Calculated properties

The C-Be pair (C_N–Be_Al) in wurtzite aluminum nitride [No. 186] (charge +1, spin 1/2, about Cs symmetry, nucleus: Al with 4 N at 1.88 to 1.90 Å, 4.93 Å from the atom with the most spin, mean of 2 alike) was studied in DD-PBE0 on HSE06 geometries (remark: this charge is never the stable one; the isotropic part lacks core polarization), where its isotropic ²⁷Al hyperfine coupling a equals 7.32 MHz and its axial ²⁷Al hyperfine coupling b (A∥ = a + 2b) equals 1.10 MHz.
Within PBEsol on HSE06 geometries, Al on Ga's site next to Ca on Ga's site in wurtzite GaN [P63mc] (charge +1, spin 1, about C1 symmetry, nucleus: Al with 4 N at 1.85 to 1.91 Å, part of the defect, 4.0 Å from the atom with the most spin) (remark: the isotropic part lacks core polarization) is found to have an isotropic ²⁷Al hyperfine coupling a of -2.17 MHz and an axial ²⁷Al hyperfine coupling b (A∥ = a + 2b) of 0.15 MHz.
Within DD-PBE0 on HSE06 geometries, C on O's site next to F on O's site in α-Al2O3 [R-3c] (charge 0, spin 1/2, about C1 symmetry, nucleus: Al with 5 O at 1.88 to 2.06 Å and 1 C at 1.90 Å, 1.9 Å from the atom with the most spin) (remark: the isotropic part lacks core polarization) is found to have an isotropic ²⁷Al hyperfine coupling a of 6.31 MHz and an axial ²⁷Al hyperfine coupling b (A∥ = a + 2b) of 4.75 MHz.
The Sb-Al pair (Sb_Sn–Al_Sn) in rutile tin dioxide (charge +1, spin 1/2, about C1 symmetry, nucleus: Al with 6 O at 1.85 to 2.12 Å, part of the defect, 2.12 Å from the atom with the most spin) was studied in PBEsol on HSE06 geometries (remark: the isotropic part lacks core polarization), where its isotropic ²⁷Al hyperfine coupling a equals -12.2 MHz and its axial ²⁷Al hyperfine coupling b (A∥ = a + 2b) equals 0.37 MHz.
The Si-Al pair (Si_N–Al_Si) in beta-silicon nitride (charge +1, spin 1/2, on the N site with 3 Si at a mean 1.73 Å, about C1 symmetry, nucleus: Al with 3 N at 1.77 to 1.79 Å and 1 Si at 2.49 Å, part of the defect, 2.49 Å from the atom with the most spin) was studied in PBEsol on HSE06 geometries (remark: this charge is never the stable one; the isotropic part lacks core polarization), where its isotropic ²⁷Al hyperfine coupling a equals 3.21 MHz and its axial ²⁷Al hyperfine coupling b (A∥ = a + 2b) equals 8.14 MHz.
Al on C's site next to Be on C's site in C [Fd-3m] (charge 0, spin 1/2, about Cs symmetry, nucleus: Al with 6 C at 1.87 to 2.22 Å and 1 Be at 1.94 Å, part of the defect, 1.97 Å from the atom with the most spin) was studied in PBEsol on HSE06 geometries (remark: the isotropic part lacks core polarization), where its isotropic ²⁷Al hyperfine coupling a equals -23.9 MHz and its axial ²⁷Al hyperfine coupling b (A∥ = a + 2b) equals 10.2 MHz.
The Cu-Al pair (Cu_Zn–Al_Zn) in wurtzite zinc oxide [No. 186] (charge +1, spin 1/2, about Cs symmetry, nucleus: Al with 4 O at 1.77 to 1.79 Å, part of the defect, 3.28 Å from the atom with the most spin) was studied in HSE06 hybrid DFT (remark: the isotropic part lacks core polarization), where its isotropic ²⁷Al hyperfine coupling a equals -0.25 MHz and its axial ²⁷Al hyperfine coupling b (A∥ = a + 2b) equals 0.56 MHz.
The N-Al pair (N_O–Al_Si) in tetragonal hafnium silicate [No. 141] (charge +3, spin 1/2, about C1 symmetry, nucleus: Al with 4 O at 1.70 to 1.81 Å, part of the defect, 2.91 Å from the atom with the most spin) was studied in r2SCAN on HSE06 geometries (remark: the isotropic part lacks core polarization), where its isotropic ²⁷Al hyperfine coupling a equals -0.36 MHz and its axial ²⁷Al hyperfine coupling b (A∥ = a + 2b) equals 0.69 MHz.
The N-Al pair (N_O–Al_La) in hexagonal lanthanum oxide (charge +2, spin 1/2, on the O site with 4 La at a mean 2.39 Å, about C1 symmetry, nucleus: Al with 3 O at 1.78 Å and 1 N at 1.94 Å, part of the defect, 1.94 Å from the atom with the most spin) was studied in DD-PBE0 on HSE06 geometries (remark: the isotropic part lacks core polarization), where its isotropic ²⁷Al hyperfine coupling a equals -24.9 MHz and its axial ²⁷Al hyperfine coupling b (A∥ = a + 2b) equals 1.46 MHz.
The vacancy-Al pair (v_O–Al_Hf) in orthorhombic hafnium oxide [No. 29] (charge 0, spin 1/2, on the O site with 4 Hf at a mean 2.18 Å, about C1 symmetry, nucleus: Al with 6 O at 1.91 to 2.12 Å, part of the defect, 3.77 Å from the atom with the most spin) was studied in r2SCAN on HSE06 geometries (remark: the electron may be partly the host's own; the isotropic part lacks core polarization), where its isotropic ²⁷Al hyperfine coupling a equals 0.08 MHz and its axial ²⁷Al hyperfine coupling b (A∥ = a + 2b) equals 0.36 MHz.
Al on Zr's site next to F on O's site in monoclinic ZrO2 [P21/c] (charge +1, spin 1/2, on the O site with 3 Zr at a mean 2.09 Å, about C1 symmetry, nucleus: Al with 5 O at 1.85 to 1.98 Å, part of the defect, 2.93 Å from the atom with the most spin) was studied in HSE06 hybrid DFT (remark: a lower, rearranged state exists; the isotropic part lacks core polarization), where its isotropic ²⁷Al hyperfine coupling a equals -5.36 MHz and its axial ²⁷Al hyperfine coupling b (A∥ = a + 2b) equals 0.46 MHz.
The Si-Al pair (Si_Hf–Al_Zr) in HZO [No. 7] (polar orthorhombic phase, Hf and Zr in alternate (001) planes, charge 0, spin 1/2, about C1 symmetry, nucleus: Al with 6 O at 1.91 to 2.12 Å, part of the defect, 4.34 Å from the atom with the most spin) was studied in r2SCAN on HSE06 geometries (remark: a lower, rearranged state exists; the isotropic part lacks core polarization), where its isotropic ²⁷Al hyperfine coupling a equals -0.32 MHz and its axial ²⁷Al hyperfine coupling b (A∥ = a + 2b) equals 0.21 MHz.